Computed values

## zircon (ZrSiO4), phosphorus-on-silicon substitution, charge 0, spin 1/2, about Cs symmetry, nucleus: Zr with 8 O at 2.19 to 2.33 Å, with the most spin
HSE06 results
remark: this charge is never the stable one
integrated spin magnetization in the atom's Voronoi volume: 0.718 electrons
PAW-sphere s spin population of the atom: 0.062 electrons
spin-up minus spin-down p occupation in the atom's PAW sphere: -0.003 electrons
d contribution to the site's PAW-sphere spin magnetisation: 0.572 electrons
f-orbital spin population in the atom's PAW sphere: 0.001 electrons

## MgO (Fm-3m), Nb on Mg's site, charge 0, spin 3/2, about Oh symmetry, nucleus: Nb with 6 O at 2.21 Å, part of the defect and with the most spin
DD-PBE0 on HSE06 geometries results
integrated spin magnetization in the atom's Voronoi volume: 2.218 electrons